Calculated properties

We ran TASK on r2SCAN+rVV10 geometries on a polar Pca2_1 Hf0.5Zr0.5O2(001) slab between the Ti faces of two TiN(111) electrodes shorted together (8 cation planes thick, ordered alloy, rock-salt TiN strained to fit the film, abrupt single-domain model, polarization counted from cubic fluorite, with 1/6 O added for each outermost cation at its top interface) (remark: not checked against measurements; sensitive to spin; such voltages were far off in lab checks, mostly with the wrong sign) and found that its built-in potential Vbi (n-type Schottky barrier at the top electrode minus that at the bottom, at D = 0) is 0.15 V. We ran RPBE on r2SCAN+rVV10 geometries on a short-circuited metal-insulator-metal stack (metal: Al(111), insulator: wurtzite Al0.67Sc0.33N(0001)) (8 cation planes thick, ordered alloy with zigzag chains of the rarer cation, fcc Al strained to fit the film, abrupt single-domain model, with 1 N removed and 1 O added for each outermost cation at its top interface) (remark: not checked against measurements; an electrode reconstructed; carriers spilled into the film in r2SCAN+rVV10, so barriers and fields reflect a pinned band edge, not the interface; such voltages were far off in lab checks, mostly with the wrong sign) and found that its built-in potential Vbi (n-type Schottky barrier at the top electrode minus that at the bottom, at D = 0) is -0.78 V. When an orthorhombic (Pca2_1) Hf0.5Zr0.5O2(001) ferroelectric capacitor with W(110) electrodes at zero bias (8 cation planes thick, ordered alloy, bcc W strained to fit the film, abrupt single-domain model, polarization counted from cubic fluorite, with Al in place of all the outermost cations and 1/2 O removed for each outermost cation at its top interface) is calculated with TASK on r2SCAN+rVV10 geometries (remark: not checked against measurements; such voltages were far off in lab checks, mostly with the wrong sign), the built-in potential Vbi (n-type Schottky barrier at the top electrode minus that at the bottom, at D = 0) is 0.16 V. We ran LDA on r2SCAN+rVV10 geometries on a hexagonal wurtzite Al0.67Sc0.33N(0001) slab between the Ti-terminated (111) surfaces of two TiN electrodes shorted together (8 cation planes thick, ordered alloy with zigzag chains of the rarer cation, rock-salt TiN strained to fit the film, abrupt single-domain model, with 1/3 N removed for each outermost cation at its top interface) (remark: not checked against measurements; the electrode is strained by up to 5.6%; a band edge may be pinned at the Fermi level; such voltages were far off in lab checks, mostly with the wrong sign) and found that its built-in potential Vbi (n-type Schottky barrier at the top electrode minus that at the bottom, at D = 0) is -0.64 V. We ran RPBE on r2SCAN+rVV10 geometries on an orthorhombic (Pca2_1) Hf0.5Zr0.5O2(001) ferroelectric capacitor with Mo(110) electrodes at zero bias (ordered-alloy slab of 8 cation planes, bcc Mo strained to fit the slab, abrupt single-domain approximation, polarization with respect to cubic fluorite, 1/2 H introduced per terminating cation at the upper interface) (remark: not checked against measurements; such voltages were far off in lab checks, mostly with the wrong sign) and found that its built-in potential Vbi (n-type Schottky barrier at the top electrode minus that at the bottom, at D = 0) is 0.13 V. We ran TASK on r2SCAN+rVV10 geometries on a shorted capacitor of polar (Pca21) Hf0.5Zr0.5O2 (111) between Ru(0001) electrodes (6 cation planes thick, ordered alloy, hcp Ru strained to fit the film, abrupt single-domain model, polarization counted from cubic fluorite, with 1/4 O added for each outermost cation at its top interface) (remark: not checked against measurements; such voltages were far off in lab checks, mostly with the wrong sign) and found that its built-in potential Vbi (n-type Schottky barrier at the top electrode minus that at the bottom, at D = 0) is -0.01 V. We ran r2SCAN+rVV10 on a P4mm BaTiO3(001) ferroelectric capacitor with RuO2-terminated SrRuO3(001) top and bottom electrodes in short circuit (17 cation planes thick, ending in BaO, cubic perovskite SrRuO3 strained to fit the film, abrupt single-domain model, with Ca in place of all the outermost cations at its top interface) (remark: not checked against measurements; sensitive to spin; a band edge is near the Fermi level in r2SCAN+rVV10, so carriers may spill into the film; such voltages were far off in lab checks, mostly with the wrong sign) and found that its built-in potential Vbi (n-type Schottky barrier at the top electrode minus that at the bottom, at D = 0) is 0.03 V.